DFT results

According to r²SCAN+rVV10, a surface O atom (bonded to Ti, and to Mo of the adsorbate; 0.3 Å above the adsorbate-free surface's top heavy atom) beside the adsorbed product of the step O-H* + MoO2Cl2 → O-MoO2Cl* + HCl on TiO₂(001) (anatase, hydroxylated, terminal OH at 4.7 nm⁻²) (surface concentration Γ = 0.78 nm⁻²) (remark: the real surface's full reconstruction is left out; the product may have lower forms) has a bond length d(O-Ti) of 1.93 angstrom and an O–Mo(ads) bond length of 1.82 angstrom. At the r²SCAN+rVV10 level, a surface O atom (bonded to 3 Ti, and to Al of the adsorbate; level with the adsorbate-free surface's top heavy atom) beside intact adsorbed AlMe3 on TiN(111), with a full layer of O in the places of the next N, and H on one O in three (coverage 1.08 per nm²) (remark: an idealized termination) shows a bond length d(O-Ti) of 2.07 angstrom and an O–Al(ads) bond length of 1.91 angstrom.